Relaxed structures from a DFT study of these cases:
- C on O's site with added H near the interface of amorphous Al2O3 on β-Ga2O3(-201)
- C on O's site near the interface of amorphous Al2O3 on β-Ga2O3(-201)

They can include metastable forms and reference structures, such as a clean host or a free molecule. Learned potentials proposed many of the starting structures, and made any amorphous part.

A periodic cell (Al48CGa60HO161, charge +3), relaxed in r2SCAN:
271
Lattice="10.5862 0 0 0.3246 10.5813 0 0 0 25.3893" pbc="T T T"
Al 0.491 9.901 0.007
Ga 3.699 6.613 0.249
Ga 5.977 8.653 0.151
Ga 9.903 2.214 0.313
Ga 7.832 0.125 0.393
Ga 1.719 4.198 0.411
O 3.395 4.821 0.812
O 5.461 6.908 0.782
O 1.002 2.631 1.025
O 7.646 9.038 0.996
O 9.608 0.444 1.128
O 0.446 5.476 1.061
O 8.42 6.084 1.125
O 4.79 9.936 1.085
O 6.675 1.412 1.247
O 3.897 1.892 1.223
O 8.684 3.343 1.235
O 6.175 4.017 1.198
O 2.609 7.675 1.249
O 10.495 8.469 1.279
O 1.862 10.405 1.277
Ga 6.427 5.844 2.04
Ga 4.336 3.732 2.09
Ga 2.079 1.572 2.203
Ga 1.04 7.162 2.22
Ga 8.697 7.997 2.177
Ga 3.21 9.252 2.151
Ga 5.054 0.761 2.422
Ga 7.24 2.864 2.504
Ga 9.34 4.94 2.461
Ga 10.837 10.086 2.598
O 2.74 3.183 3.137
O 7.116 7.327 3.133
O 4.917 5.282 3.151
O 9.877 6.696 3.232
O 3.302 0.356 3.273
O 5.484 2.485 3.331
O 7.659 4.599 3.341
O 2.05 6.012 3.404
O 4.277 8.159 3.389
O 1.482 8.81 3.374
O 9.255 9.426 3.431
O 0.623 1.051 3.451
O 10.488 3.884 3.48
O 6.449 10.217 3.483
O 8.326 1.735 3.562
Ga 3.754 6.478 3.949
Ga 1.621 4.337 4.022
Ga 5.973 8.501 3.998
Ga 7.782 0.075 4.13
Ga 10.004 2.231 4.125
Ga 3.139 0.509 5.127
Ga 9.704 6.878 5.1
Ga 5.321 2.634 5.183
Ga 7.512 4.757 5.193
Ga 1.327 8.952 5.209
O 4.835 0.946 5.703
O 7.02 3.071 5.729
O 9.219 5.199 5.691
O 0.79 7.285 5.72
O 3.008 9.425 5.728
O 3.605 6.602 5.849
O 2.008 1.711 5.925
O 4.171 3.832 5.924
O 1.435 4.48 5.885
O 6.35 5.948 5.919
O 8.545 8.039 5.918
O 5.805 8.693 5.876
O 10.727 10.165 5.927
O 7.621 0.252 5.967
O 9.821 2.387 5.961
Ga 0.443 1.13 6.933
Ga 2.615 3.247 6.931
Ga 10.236 4.134 6.941
Ga 4.79 5.377 6.912
Ga 1.844 6.23 6.907
Ga 6.988 7.474 6.928
Ga 4.033 8.345 6.909
Ga 9.17 9.584 6.932
Ga 6.188 10.467 6.944
Ga 8.041 2.014 6.976
O 9.248 0.767 7.949
O 0.861 2.903 7.95
O 3.035 5.018 7.948
O 5.2 7.113 7.949
O 6.479 1.434 8.002
O 8.673 3.554 7.987
O 0.298 5.651 7.968
O 2.464 7.77 7.952
O 7.39 9.209 7.954
O 4.65 9.877 7.963
O 1.463 0.066 8.163
O 3.643 2.202 8.204
O 5.815 4.33 8.212
O 8.004 6.402 8.201
O 10.182 8.539 8.194
Ga 3.16 0.499 8.712
Ga 5.327 2.653 8.747
Ga 9.711 6.843 8.71
Ga 1.302 8.97 8.711
Ga 7.514 4.731 8.779
Ga 9.099 0.93 9.782
Ga 0.691 3.066 9.791
Ga 2.862 5.174 9.789
Ga 5.045 7.252 9.794
Ga 7.255 9.314 9.797
O 0.195 1.39 10.351
O 2.375 3.511 10.408
O 4.535 5.602 10.437
O 6.742 7.653 10.381
O 8.883 9.87 10.42
O 10.089 4.268 10.533
O 2.991 0.636 10.561
O 7.937 2.1 10.589
O 1.722 6.367 10.62
O 9.564 7.021 10.578
O 3.919 8.433 10.64
O 1.131 9.146 10.583
O 6.058 10.492 10.564
O 5.214 2.795 10.664
O 7.335 4.833 10.683
Ga 6.314 1.415 11.469
Ga 1.204 0.33 11.578
Ga 3.399 2.391 11.591
Ga 8.608 3.623 11.608
Ga 10.718 5.786 11.563
Ga 7.791 6.603 11.576
Ga 2.314 7.918 11.601
Ga 9.988 8.809 11.582
Ga 4.517 9.975 11.626
Ga 5.562 4.553 11.675
O 8.457 8.177 12.547
O 4.428 1.098 12.625
O 1.878 1.823 12.604
O 2.735 9.629 12.617
O 10.486 10.386 12.603
O 4.043 3.956 12.713
O 9.01 5.485 12.671
O 6.21 6.048 12.704
O 0.583 7.635 12.712
O 9.716 2.649 12.781
O 1.129 4.743 12.804
O 3.301 6.893 12.934
O 5.68 8.886 12.888
O 7.183 3.226 13.049
C 7.063 1.79 13.222
Ga 8.953 1.043 13.281
Ga 2.8 5.192 13.309
Ga 0.773 3.034 13.363
Ga 4.999 7.261 13.405
Ga 7.305 8.667 13.781
H 8.053 3.667 14.261
Al 4.563 1.264 14.373
Al 8.984 5.722 14.432
Al 2.713 9.819 14.358
O 6.354 1.539 14.504
Al 0.461 7.829 14.485
O 4.344 10.232 14.89
O 8.611 4.069 15.03
O 10.576 6.201 15.045
O 7.843 7.017 15.02
O 1.271 0.351 15.121
O 2.059 8.351 15.113
O 9.08 1.069 15.176
O 0.73 3.012 15.203
O 2.594 5.153 15.168
O 3.519 2.397 15.311
O 5.23 7.555 15.268
O 7.221 9.587 15.331
O 9.919 8.923 15.354
O 5.502 4.739 15.791
Al 3.818 4.097 15.871
Al 7.279 0.785 16.037
Al 10.594 10.495 16.031
Al 1.823 1.796 16.052
Al 9.629 2.773 16.079
Al 6.422 6.51 16.089
Al 5.41 9.248 16.095
Al 1.11 5.411 16.245
Al 8.502 8.546 16.533
O 7.792 2.443 16.809
Al 6.774 3.89 16.755
Al 2.27 8.438 16.905
O 5.489 0.326 16.955
O 0.052 1.507 17.055
O 10.483 4.336 17.15
O 7.46 5.476 17.126
O 3.886 9.128 17.236
O 8.608 10.308 17.25
O 1.489 6.865 17.282
O 6.705 8.047 17.317
O 3.116 4.136 17.46
O 0.951 9.557 17.45
O 2.464 1.118 17.603
O 9.38 7.38 17.693
Al 3.94 0.207 17.891
O 5.859 3.665 18.291
Al 0.76 0.544 18.426
Al 8.563 5.955 18.399
Al 0.418 7.513 18.681
Al 4.202 4.083 18.77
Al 8.02 0.377 18.913
Al 10.417 4.065 18.883
O 8.639 4.195 19.108
Al 6.713 8.169 19.141
O 9.607 0.842 19.475
O 6.869 1.621 19.545
Al 7.149 3.364 19.526
O 10.657 5.788 19.497
O 4.393 0.303 19.643
O 2.167 7.833 19.622
O 0.745 2.867 19.74
O 4.35 5.524 19.73
O 7.611 6.691 19.716
O 5.004 8.236 19.708
O 7.77 9.472 19.733
O 1.36 0.098 19.986
O 3.766 2.874 20.024
O 10.382 8.574 19.97
Al 3.666 7.094 20.142
Al 5.204 1.746 20.315
Al 2.152 3.043 20.787
Al 4.443 9.579 20.797
Al 0.125 1.228 20.936
Al 1.343 9.069 20.868
O 6.212 3.779 20.969
Al 9.135 9.363 21.045
Al 0.418 5.791 21.272
Al 5.171 5.308 21.375
Al 8.081 6.412 21.436
O 1.81 4.657 21.58
O 9.348 5.168 21.82
O 4.161 6.816 21.84
O 2.983 9.347 21.804
O 1.674 1.829 21.932
O 10.632 10.223 21.867
O 5.47 1.472 22.025
O 0.966 7.288 21.992
O 8.726 7.92 22.032
O 5.643 9.286 22.043
O 9.555 2.175 22.134
O 6.497 6.247 22.104
O 8.208 10.531 22.22
O 4.396 4.281 22.633
Al 6.243 0.022 22.759
Al 5.754 3.094 22.846
Al 9.01 3.683 22.911
Al 5.546 7.641 22.869
Al 2.77 4.738 23.129
Al 9.299 0.621 23.202
O 7.319 3.717 23.526
Al 3.157 9.398 23.607
Al 1.813 1.706 23.682
Al 1.054 7.323 23.735
Al 8.68 8.179 23.807
O 6.956 7.93 24.024
O 3.136 0.529 24.088
O 2.159 3.397 24.107
O 2.305 6.107 24.168
O 4.34 8.174 24.194
O 1.564 8.923 24.242
O 0.289 0.995 24.293
O 9.948 6.956 24.254
O 9.896 4.074 24.392
O 9.462 9.677 24.35
O 5.403 2.423 24.455
O 6.275 10.478 24.496
O 8.31 1.603 24.592
Al 4.575 0.975 25.157
Al 6.962 2.903 25.243
Al 9.644 5.573 25.304

A periodic cell (Al48CGa60HO161, charge +4, net moment 1 μB), relaxed in r2SCAN:
271
Lattice="10.5862 0 0 0.3246 10.5813 0 0 0 25.3893" pbc="T T T"
Al 0.504 9.917 0.004
Ga 5.99 8.658 0.146
Ga 3.712 6.621 0.238
Ga 9.918 2.226 0.31
Ga 7.85 0.128 0.385
Ga 1.731 4.205 0.403
O 3.405 4.828 0.819
O 5.47 6.916 0.789
O 1.015 2.642 1.037
O 7.654 9.048 1.004
O 9.619 0.452 1.135
O 0.45 5.476 1.068
O 8.42 6.087 1.126
O 4.8 9.937 1.084
O 6.689 1.416 1.238
O 3.91 1.895 1.216
O 6.198 4.012 1.178
O 8.736 3.353 1.279
O 2.619 7.672 1.254
O 10.499 8.473 1.287
O 1.87 10.411 1.282
Ga 6.45 5.843 2.021
Ga 4.35 3.73 2.072
Ga 3.219 9.256 2.135
Ga 2.087 1.574 2.198
Ga 1.042 7.162 2.209
Ga 8.705 7.997 2.174
Ga 5.067 0.762 2.402
Ga 7.259 2.863 2.482
Ga 9.354 4.926 2.45
Ga 10.841 10.087 2.594
O 2.759 3.177 3.147
O 4.934 5.278 3.142
O 7.127 7.329 3.137
O 9.879 6.688 3.233
O 3.311 0.36 3.264
O 5.499 2.487 3.313
O 7.663 4.598 3.336
O 2.049 6.017 3.405
O 4.276 8.172 3.391
O 1.484 8.809 3.375
O 9.265 9.422 3.448
O 0.628 1.046 3.465
O 10.487 3.888 3.511
O 6.45 10.23 3.49
O 8.319 1.741 3.581
Ga 3.762 6.48 3.906
Ga 1.627 4.335 3.999
Ga 5.979 8.507 3.975
Ga 7.787 0.075 4.128
Ga 10.004 2.228 4.123
Ga 3.13 0.516 5.104
Ga 5.32 2.633 5.149
Ga 9.691 6.871 5.086
Ga 7.502 4.754 5.172
Ga 1.315 8.953 5.197
O 4.818 0.962 5.714
O 9.195 5.205 5.721
O 0.766 7.293 5.733
O 2.984 9.447 5.745
O 7.001 3.082 5.753
O 3.599 6.611 5.818
O 1.983 1.702 5.914
O 4.168 3.825 5.908
O 1.413 4.482 5.872
O 6.348 5.958 5.892
O 8.543 8.034 5.925
O 5.804 8.709 5.862
O 7.617 0.251 5.976
O 9.794 2.378 5.971
O 10.719 10.151 5.961
Ga 0.431 1.123 6.929
Ga 2.588 3.251 6.878
Ga 10.213 4.129 6.936
Ga 4.778 5.395 6.855
Ga 1.83 6.225 6.873
Ga 6.983 7.472 6.904
Ga 4.032 8.347 6.869
Ga 9.161 9.567 6.94
Ga 6.183 10.463 6.923
Ga 8.032 2.008 6.972
O 0.829 2.889 7.933
O 3.018 5.015 7.899
O 5.208 7.132 7.907
O 2.469 7.751 7.939
O 9.22 0.76 7.984
O 6.465 1.44 8.017
O 8.66 3.535 8.04
O 0.295 5.63 7.995
O 7.386 9.207 7.955
O 4.652 9.873 7.964
O 1.43 0.071 8.205
O 3.584 2.202 8.162
O 5.795 4.375 8.178
O 7.987 6.41 8.224
O 10.161 8.521 8.232
Ga 5.27 2.692 8.605
Ga 3.147 0.493 8.672
Ga 9.701 6.818 8.735
Ga 1.302 8.941 8.691
Ga 7.489 4.741 8.768
Ga 2.789 5.204 9.715
Ga 5.039 7.305 9.732
Ga 9.085 0.882 9.807
Ga 0.66 3.054 9.755
Ga 7.276 9.276 9.787
O 4.465 5.667 10.333
O 0.148 1.411 10.414
O 2.33 3.534 10.353
O 6.727 7.64 10.414
O 3.012 0.665 10.549
O 5.13 2.861 10.529
O 8.892 9.825 10.456
O 10.092 4.246 10.577
O 1.689 6.359 10.625
O 9.521 6.965 10.632
O 3.893 8.463 10.567
O 1.143 9.105 10.569
O 6.103 10.487 10.577
O 7.296 4.774 10.706
O 7.922 2.009 10.771
Ga 6.191 1.534 11.307
Ga 1.249 0.287 11.519
Ga 3.348 2.448 11.53
Ga 5.441 4.665 11.541
Ga 8.634 3.654 11.587
Ga 10.718 5.784 11.626
Ga 2.344 7.891 11.585
Ga 9.993 8.714 11.579
Ga 4.509 9.963 11.575
Ga 7.751 6.611 11.7
O 4.608 1.169 12.554
O 1.868 1.817 12.589
O 4.004 3.98 12.62
O 8.432 8.176 12.633
O 2.76 9.634 12.592
O 10.609 10.274 12.574
O 6.161 6.03 12.68
O 0.578 7.553 12.714
O 6.638 2.921 12.817
O 1.114 4.677 12.799
O 8.932 5.384 12.782
O 5.623 8.953 12.81
O 9.494 2.586 12.897
O 3.356 6.886 12.901
Ga 9.074 0.813 13.288
Ga 0.671 2.982 13.343
Ga 2.778 5.202 13.317
Ga 5.059 7.309 13.442
Ga 7.325 9.361 13.42
C 6.822 2.643 14.02
Al 4.389 1.271 14.321
Al 2.643 9.785 14.347
H 7.638 3.152 14.542
Al 0.45 7.753 14.502
Al 8.971 5.637 14.607
O 6.144 1.762 14.687
O 4.282 10.243 14.844
O 1.176 0.313 15.079
O 8.908 0.95 15.105
O 10.631 6.121 15.064
O 2.047 8.308 15.101
O 0.642 2.967 15.165
O 2.636 5.131 15.159
O 7.102 9.679 15.214
O 3.415 2.402 15.261
O 7.931 6.941 15.251
O 5.212 7.537 15.28
O 9.91 8.857 15.333
O 8.569 4.177 15.498
O 5.573 4.623 15.706
Al 3.864 4.07 15.871
Al 1.729 1.753 16.026
Al 6.413 6.526 16.134
Al 5.41 9.238 16.08
Al 10.48 10.435 16.072
Al 7.232 0.691 16.181
Al 9.651 2.876 16.216
Al 1.191 5.389 16.297
Al 8.509 8.355 16.455
Al 6.917 3.9 16.736
O 7.804 2.321 16.899
Al 2.255 8.433 16.905
O 5.476 0.301 16.972
O 10.578 1.461 17.012
O 10.668 4.255 17.224
O 3.868 9.135 17.201
O 8.648 10.204 17.231
O 1.514 6.857 17.303
O 6.7 8.118 17.299
O 3.167 4.174 17.45
O 7.214 5.54 17.362
O 0.929 9.54 17.437
O 2.425 1.107 17.563
O 9.396 7.292 17.714
Al 3.908 0.201 17.892
O 5.875 3.564 18.25
Al 0.735 0.519 18.422
Al 8.491 5.96 18.462
Al 0.429 7.468 18.714
Al 4.258 4.074 18.757
Al 8.06 0.353 18.907
Al 10.462 4.086 18.946
O 8.662 4.192 19.072
Al 6.718 8.197 19.139
O 9.645 0.836 19.444
Al 7.165 3.328 19.493
O 4.386 0.303 19.632
O 6.908 1.583 19.567
O 10.709 5.778 19.55
O 2.181 7.824 19.63
O 4.397 5.522 19.714
O 5.007 8.249 19.692
O 7.794 9.474 19.743
O 0.754 2.85 19.782
O 7.615 6.739 19.78
O 1.382 0.084 19.97
O 3.785 2.873 20.012
O 10.393 8.563 19.976
Al 3.69 7.085 20.127
Al 5.223 1.736 20.293
Al 2.186 3.039 20.799
Al 4.445 9.58 20.795
Al 0.16 1.232 20.93
O 6.239 3.772 20.943
Al 1.36 9.063 20.867
Al 9.15 9.352 21.058
Al 0.443 5.787 21.314
Al 5.2 5.305 21.364
Al 8.094 6.42 21.48
O 1.831 4.649 21.599
O 9.361 5.167 21.837
O 4.183 6.812 21.827
O 2.991 9.347 21.808
O 1.708 1.814 21.936
O 10.647 10.229 21.861
O 5.477 1.462 22.008
O 0.984 7.292 22.012
O 5.651 9.278 22.038
O 9.576 2.173 22.132
O 6.512 6.227 22.143
O 8.75 7.923 22.061
O 8.223 10.529 22.228
O 4.413 4.274 22.614
Al 6.252 0.016 22.75
Al 5.763 3.083 22.818
Al 9.018 3.675 22.911
Al 5.556 7.634 22.869
Al 2.797 4.735 23.134
Al 9.315 0.626 23.194
O 7.323 3.703 23.514
Al 3.165 9.394 23.604
Al 1.829 1.704 23.683
Al 1.067 7.325 23.752
Al 8.693 8.187 23.828
O 6.967 7.936 24.031
O 3.143 0.521 24.093
O 2.178 3.395 24.113
O 2.319 6.102 24.178
O 4.346 8.166 24.196
O 0.302 1.001 24.299
O 9.961 6.96 24.272
O 1.576 8.926 24.256
O 5.395 2.419 24.433
O 9.898 4.068 24.401
O 9.473 9.69 24.361
O 6.284 10.48 24.492
O 8.324 1.617 24.601
Al 4.579 0.974 25.142
Al 6.947 2.891 25.212
Al 9.646 5.572 25.305

A periodic cell (Al48CGa60HO161, charge +3), relaxed in r2SCAN:
271
Lattice="10.5862 0 0 0.3246 10.5813 0 0 0 25.3893" pbc="T T T"
Al 0.494 9.906 0.006
Ga 5.982 8.657 0.147
Ga 3.705 6.62 0.242
Ga 9.909 2.221 0.314
Ga 7.842 0.125 0.393
Ga 1.726 4.204 0.407
O 3.404 4.826 0.81
O 5.467 6.914 0.784
O 1.012 2.635 1.026
O 7.648 9.043 1
O 9.613 0.448 1.133
O 0.447 5.476 1.063
O 8.419 6.088 1.127
O 4.794 9.94 1.084
O 6.684 1.418 1.24
O 3.905 1.895 1.218
O 6.192 4.013 1.182
O 8.728 3.353 1.273
O 2.615 7.677 1.251
O 10.498 8.472 1.283
O 1.865 10.409 1.279
Ga 6.446 5.847 2.028
Ga 4.347 3.735 2.08
Ga 3.215 9.257 2.146
Ga 2.085 1.577 2.201
Ga 1.043 7.166 2.218
Ga 8.704 8 2.177
Ga 5.064 0.768 2.414
Ga 7.257 2.868 2.492
Ga 9.355 4.933 2.458
Ga 10.842 10.092 2.598
O 2.753 3.187 3.137
O 4.931 5.284 3.139
O 7.125 7.333 3.134
O 9.882 6.696 3.233
O 3.31 0.363 3.269
O 5.498 2.492 3.322
O 7.665 4.604 3.339
O 2.058 6.017 3.4
O 4.283 8.169 3.385
O 1.487 8.815 3.375
O 9.263 9.428 3.438
O 0.629 1.055 3.457
O 10.497 3.89 3.499
O 6.457 10.228 3.481
O 8.33 1.741 3.57
Ga 3.766 6.482 3.928
Ga 1.632 4.341 4.016
Ga 5.981 8.51 3.987
Ga 7.789 0.08 4.134
Ga 10.009 2.235 4.13
Ga 3.144 0.522 5.118
Ga 9.704 6.885 5.096
Ga 5.333 2.641 5.17
Ga 7.518 4.763 5.185
Ga 1.327 8.964 5.207
O 4.839 0.959 5.702
O 7.025 3.082 5.737
O 9.22 5.209 5.703
O 0.79 7.296 5.717
O 3.008 9.442 5.728
O 3.615 6.612 5.829
O 2.007 1.717 5.919
O 4.178 3.84 5.906
O 1.435 4.488 5.88
O 6.36 5.96 5.906
O 8.551 8.05 5.921
O 5.815 8.711 5.866
O 10.728 10.173 5.938
O 7.628 0.262 5.973
O 9.818 2.394 5.97
Ga 0.446 1.137 6.937
Ga 2.62 3.256 6.91
Ga 10.236 4.144 6.947
Ga 4.798 5.388 6.887
Ga 1.847 6.236 6.886
Ga 6.996 7.484 6.92
Ga 4.044 8.354 6.885
Ga 9.174 9.589 6.944
Ga 6.197 10.48 6.939
Ga 8.046 2.026 6.983
O 0.864 2.906 7.943
O 3.039 5.024 7.913
O 5.22 7.135 7.917
O 2.48 7.767 7.936
O 9.243 0.779 7.97
O 6.484 1.448 8.011
O 8.677 3.562 8.015
O 0.307 5.655 7.979
O 7.396 9.227 7.959
O 4.663 9.884 7.964
O 1.463 0.07 8.169
O 3.643 2.208 8.183
O 5.818 4.348 8.199
O 8.008 6.415 8.209
O 10.189 8.536 8.197
Ga 3.164 0.506 8.697
Ga 5.321 2.671 8.727
Ga 9.716 6.845 8.73
Ga 1.317 8.96 8.706
Ga 7.509 4.75 8.786
Ga 2.838 5.202 9.741
Ga 9.099 0.93 9.803
Ga 0.713 3.055 9.78
Ga 5.065 7.326 9.751
Ga 7.275 9.348 9.8
O 4.515 5.672 10.338
O 0.188 1.4 10.369
O 2.392 3.529 10.368
O 6.757 7.688 10.387
O 8.919 9.858 10.425
O 3.003 0.663 10.549
O 5.206 2.852 10.643
O 10.134 4.257 10.564
O 1.736 6.363 10.634
O 9.567 6.999 10.604
O 3.928 8.484 10.587
O 1.162 9.111 10.568
O 6.116 10.566 10.6
O 7.937 2.107 10.667
O 7.333 4.821 10.703
Ga 6.317 1.515 11.484
Ga 1.237 0.303 11.551
Ga 3.373 2.439 11.595
Ga 8.663 3.664 11.584
Ga 5.483 4.684 11.573
Ga 10.747 5.799 11.61
Ga 2.369 7.911 11.598
Ga 10.005 8.75 11.595
Ga 4.52 10.008 11.608
Ga 7.784 6.665 11.671
O 4.406 1.139 12.628
O 1.833 1.843 12.574
O 8.46 8.175 12.635
O 2.764 9.625 12.606
O 10.63 10.291 12.594
O 4.042 4.007 12.665
O 9.006 5.443 12.711
O 6.202 6.084 12.661
O 0.617 7.566 12.709
O 9.518 2.526 12.84
O 1.129 4.686 12.811
O 5.697 9.032 12.818
O 3.405 6.91 12.91
Ga 8.917 0.75 13.243
C 6.577 2.285 13.321
Ga 0.645 2.979 13.343
O 7.078 3.424 13.299
Ga 2.795 5.234 13.32
Ga 7.449 9.569 13.333
Ga 5.125 7.384 13.411
Al 4.418 1.253 14.388
Al 2.671 9.784 14.352
O 6.165 1.794 14.522
H 8.114 3.69 14.472
Al 9.016 5.741 14.486
Al 0.472 7.807 14.479
O 4.302 10.212 14.884
O 10.627 6.183 15.046
O 1.217 0.299 15.121
O 8.996 1.051 15.141
O 8.715 4.096 15.142
O 2.065 8.311 15.109
O 0.674 2.948 15.177
O 2.585 5.143 15.17
O 7.932 6.918 15.229
O 7.174 9.623 15.245
O 3.421 2.386 15.317
O 5.234 7.526 15.265
O 9.921 8.893 15.322
O 5.468 4.665 15.794
Al 3.778 4.074 15.887
Al 1.753 1.748 16.045
Al 7.264 0.712 16.104
Al 9.624 2.747 16.1
Al 6.418 6.481 16.105
Al 5.449 9.216 16.052
Al 10.511 10.451 16.058
Al 1.126 5.404 16.276
Al 8.459 8.4 16.374
O 7.75 2.41 16.802
Al 6.691 3.834 16.816
O 5.486 0.329 16.93
Al 2.275 8.419 16.905
O 10.6 1.459 17.049
O 10.527 4.295 17.167
O 7.316 5.424 17.25
O 3.894 9.109 17.215
O 8.636 10.254 17.23
O 1.498 6.852 17.3
O 6.686 8.059 17.298
O 3.084 4.138 17.477
O 0.932 9.511 17.461
O 2.436 1.082 17.588
O 9.364 7.324 17.678
Al 3.929 0.181 17.865
O 5.8 3.552 18.338
Al 0.748 0.5 18.427
Al 8.522 5.933 18.408
Al 0.388 7.508 18.662
Al 4.164 4.06 18.792
Al 8.038 0.336 18.903
Al 10.424 4.064 18.9
O 8.639 4.171 19.113
Al 6.715 8.164 19.121
O 9.617 0.814 19.466
Al 7.156 3.329 19.546
O 10.665 5.777 19.509
O 4.391 0.287 19.616
O 6.895 1.585 19.562
O 2.172 7.827 19.63
O 4.354 5.508 19.731
O 7.605 6.692 19.731
O 5.008 8.224 19.703
O 7.771 9.455 19.737
O 0.731 2.853 19.761
O 1.363 0.082 19.989
O 3.744 2.855 20.047
O 10.377 8.56 19.972
Al 3.67 7.084 20.135
Al 5.2 1.726 20.289
Al 2.138 3.033 20.806
Al 4.439 9.569 20.784
Al 0.127 1.216 20.932
Al 1.346 9.049 20.865
O 6.219 3.771 20.979
Al 9.134 9.352 21.049
Al 0.418 5.791 21.275
Al 5.175 5.303 21.376
Al 8.08 6.41 21.443
O 1.804 4.65 21.591
O 9.346 5.165 21.828
O 4.162 6.809 21.837
O 2.985 9.341 21.804
O 1.665 1.813 21.944
O 10.627 10.216 21.87
O 5.462 1.459 22.006
O 0.966 7.287 21.998
O 8.728 7.914 22.041
O 5.636 9.278 22.038
O 9.548 2.167 22.134
O 6.498 6.238 22.117
O 8.205 10.521 22.227
O 4.396 4.277 22.631
Al 6.235 0.015 22.75
Al 5.747 3.083 22.825
Al 9.004 3.677 22.91
Al 5.545 7.636 22.866
Al 2.773 4.737 23.129
Al 9.297 0.618 23.199
O 7.31 3.703 23.522
Al 3.154 9.392 23.601
Al 1.81 1.702 23.689
Al 1.052 7.321 23.74
Al 8.679 8.18 23.811
O 6.955 7.931 24.025
O 3.129 0.521 24.092
O 2.161 3.395 24.108
O 2.302 6.103 24.173
O 4.336 8.166 24.195
O 1.564 8.921 24.246
O 0.286 0.995 24.299
O 9.947 6.956 24.262
O 5.387 2.411 24.437
O 9.888 4.068 24.396
O 9.46 9.679 24.359
O 6.27 10.475 24.49
O 8.311 1.609 24.601
Al 4.567 0.966 25.15
Al 6.938 2.887 25.22
Al 9.641 5.57 25.305
